Calculated properties

tetragonal Cu2 Mg2 Y1 [I4/mmm, tetragonal] by r2SCAN => ρ 4.516 g/cc, mean nearest-neighbour (NN) spacing 2.646 Å, unit-cell parameter a 4.050 Å, cell parameter along the c axis 11.86 Å, mean distance between the copper site and the 5 closest atoms 2.632 Å
tetragonal manganese selenide (MnSe) [I-4m2, tetragonal] by HSE06 => ρ 4.309 g/cc, mean nearest-neighbour (NN) spacing 2.559 Å, unit-cell parameter a 4.201 Å, cell parameter along the c axis 5.849 Å, mean distance between the selenium site and the 4 closest atoms 2.559 Å; vs lab value: MnSe (Fm-3m): density 5.55 g/cm³ (288 K)
tetragonal Cd1 In2 N4 Sn1 [I-42m, tetragonal] by r2SCAN => ρ 6.875 g/cc, mean nearest-neighbour (NN) spacing 2.118 Å, unit-cell parameter a 5.039 Å, cell parameter along the c axis 9.832 Å, mean distance between the tin site and the 4 closest atoms 2.070 Å
tetragonal As2 Bi2 Pd4 Zr3 [I-42m, tetragonal] by r2SCAN => ρ 8.601 g/cc, mean nearest-neighbour (NN) spacing 2.661 Å, unit-cell parameter a 6.427 Å, cell parameter along the c axis 11.85 Å, average bond length from As to its 4 closest atoms 2.685 Å, average bond length from Bi to its 4 closest atoms 2.753 Å
hexagonal Gd1 Ir1 [P63/mmc, hexagonal] by PBEsol => ρ 12.95 g/cc, mean nearest-neighbour (NN) spacing 2.786 Å, unit-cell parameter a 4.370 Å, cell parameter along the c axis 5.417 Å, mean distance between the gadolinium site and the 6 closest atoms 2.864 Å
rhombohedral Al7 As4 P2 Sb1 [R3m, rhombohedral] by r2SCAN => ρ 3.459 g/cc, mean nearest-neighbour (NN) spacing 2.438 Å, unit-cell parameter a 4.022 Å, cell parameter along the c axis 69.10 Å, mean distance between the aluminum site and the 4 closest atoms 2.466 Å
Ba2RuAgC [P4/mmm] by r2SCAN => ρ 6.171 g/cc, mean nearest-neighbour (NN) spacing 2.652 Å, unit-cell parameter a 5.864 Å, cell parameter along the c axis 3.878 Å, mean distance between the ruthenium site and the 2 closest atoms 1.939 Å
orthorhombic Mo1 N4 Zr3 [Pmm2, orthorhombic] by r2SCAN => ρ 7.708 g/cc, mean nearest-neighbour (NN) spacing 2.237 Å, unit-cell parameter a 3.087 Å, b-axis lattice constant 5.566 Å, cell parameter along the c axis 5.337 Å, mean distance between the molybdenum site and the 6 closest atoms 2.215 Å